DFT results

otherwise clean Si(001)-2×1, with one Ge atom just under the site, reaction SiH2* → SiH* + H* (decomposition of an adsorbed fragment; the group's H moves to a surface Si atom that is two bonds from its site) bridging the two atoms of one dimer (Si and Si), 2.36 nm² cell / transition-state theory on rev-vdW-DF2//r2SCAN+rVV10 (remark: r2SCAN+rVV10 missed its lab check on barriers; the path was followed in a higher electronic state) / log10 k (k in s⁻¹) at 400 °C: 6.2 / log10 k (k in s⁻¹) at 600 °C: 7.7 / log10 k (k in s⁻¹) at 800 °C: 8.7 / log10 k (k in s⁻¹) at 1000 °C: 9.4
H/Si(001)-(2×1) with rebonded SB-type steps, reaction SiHCl3(g) + H* → SiHCl2* + HCl(g) (exchange with a surface group; the two bonds swap partners) at a surface Si atom that is rebonded to a step, surface supercell of 4.73 nm² / transition-state theory on r2SCAN+rVV10 (remark: not checked against measurements) / log k (base 10, s⁻¹) referenced to the adsorbed state, T = 800 °C: 4.4
Ge(001) 2×1 surface without co-adsorbates, reaction C(CH3)3* → H* + CH2C(CH3)2(g) (β-hydride elimination; the group's β H atom goes to a surface Ge atom that is two bonds from its site) at the two atoms of one dimer (Ge-C(CH3)3 and Ge-H), surface supercell of 2.56 nm² / transition-state theory on rev-vdW-DF2//r2SCAN+rVV10 (remark: not checked against measurements) / log10 k (k in s⁻¹) at 300 °C: -1.3 / log10 k (k in s⁻¹) at 400 °C: 0.9 / log10 k (k in s⁻¹) at 500 °C: 2.5
fluorinated m-HfO₂(1̄11) with 18.3 F/nm², ligand transfer F* + AlCl(CH3)2 → Cl* + AlF(CH3)2, which hands Cl to a top Hf atom (originally bonded to 5 F and 3 O), cell area 1.31 nm² / transition-state theory on ωB97M-V//r2SCAN+rVV10 (remark: r2SCAN+rVV10 missed its lab check on barriers; a lower path may exist; the products lie above the transition state; the starting site has a lower form; the surface is metastable, as it has a lower form) / common logarithm of the elementary-step rate constant in s⁻¹ at 150 °C, referenced to the adsorbed state: 4.0 / common logarithm of the elementary-step rate constant in s⁻¹ at 250 °C, referenced to the adsorbed state: 5.6 / common logarithm of the elementary-step rate constant in s⁻¹ at 350 °C, referenced to the adsorbed state: 6.7